{"formula": "orthorhombic ScPtGe", "sg": "Pnma", "case": "Au dopant on a Pt site (Au(Pt)), substitution level 1/8", "xc": "DFT (r2SCAN)", "lattice constant a [Å]": 6.656, "lattice constant b [Å]": 4.228, "lattice constant c [Å]": 7.454, "mean distance from the doped site to its 10 nearest neighbours [Å]": 2.860, "change in volume per atom [%]": 0.714}